r²SCAN gives S substituting for Si at the metastable form of the coincidence interface of tetragonal MoSi2(110) with O-terminated α-quartz SiO2(0001) (solute replacing Si, d = 0.5 Å from the interface plane, solute density 1/1.59 nm⁻², coincidence cell 9:7, twist 19°, ε(SiO₂) = 4.4%, 4%) (remark: not checked against measurements; an idealized interface, with no sites tried inside the SiO2; the partner has distorted; the clean interface may be only metastable; the host has moments that may be an artifact; the solute relaxes over 1 Å off that site) an E_seg relative to a substitutional site in bulk MoSi₂ (negative if bound) of -2.48 eV.
PBEsol predicts that Si substituting for Mo at the (114)[1-10] symmetric tilt grain boundary in C11b MoSi2 (one antisite atom per 0.81 nm²) (remark: not checked against measurements) has an E_seg at the most stable segregation site, relative to a substitutional site in bulk MoSi₂ (negative if bound) of -2.50 eV.